Calculated properties

Formula & System & Theory & Remark & Ionisation energy (from the bulk band edge, face with the higher vacuum level) [eV] & Ionisation energy (from the bulk band edge, face with the lower vacuum level) [eV] \\
\hline
free-standing (001) slab of monoclinic (P21/c) Hf$_{0.5}$Zr$_{0.5}$O$_{2}$ with 4 cation layers & alternating Hf and Zr planes, 2 H$_{2}$O adsorbed per 27 Å² cell on each surface & one-shot HSE06 on r2SCAN+rVV10 orbitals and geometries & this method missed its lab check; sensitive to the arrangement of H; the k-mesh can miss a band edge & 7.16 & 6.98 \\